Simulation summary

| Compound | Space group | System | Method | Remark | Result |
|---|---|---|---|---|---|
| Si3N4 | P63/m | β-Si3N4 prototype, triaxial tension with principal stresses σ1 = σ2 = σ3 | RPBE | - | hydrostatic tensile stress (at 0.8% mean linear strain) 5.16 GPa; hydrostatic tensile stress (at 2% mean linear strain) 12.0 GPa; hydrostatic tensile stress (at 4% mean linear strain) 21.1 GPa; hydrostatic tensile stress (at 6% mean linear strain) 27.8 GPa; hydrostatic tensile stress (at 8% mean linear strain) 32.6 GPa; hydrostatic tensile stress (at 10% mean linear strain) 35.8 GPa |
| HfAl | Cmcm | Hf vacancy (V_Hf) | RPBE + transition-state theory with r2SCAN vibrations | the same calculation in r2SCAN missed its lab check on diffusion in compounds | log10 of the defect's own diffusion coefficient in cm²/s at 300 °C (along a) -16.9 |
| chlorine-passivated silicon (001) 2×1 surface with one buried C atom just under the reaction site | - | reaction SiCl2(g) + Cl* → SiCl3* (insertion in a surface bond) at a surface Si atom, 2.36 nm² supercell | RPBE//r2SCAN+rVV10 | not checked against measurements | activation barrier (from the adsorbed state) 0.85 eV; transition-state energy (relative to the separated reactants) 1.02 eV; reverse barrier 1.05 eV; overall barrier (largest rise from any state to a later one) 1.16 eV |
| an adatom of Mo on free-standing monolayer 2H-WS2 | - | - | r2SCAN+rVV10+SOC | the same atoms are lower as another defect; such values missed their lab check | transition level above valence band (+1/0) 0.85 eV; transition level below conduction band (+1/0) 0.86 eV; transition level relative to the vacuum level (+1/0) -4.87 eV; transition level above valence band (0/-1) 1.98 eV; transition level below conduction band (0/-1) -0.27 eV; transition level relative to the vacuum level (0/-1) -3.74 eV |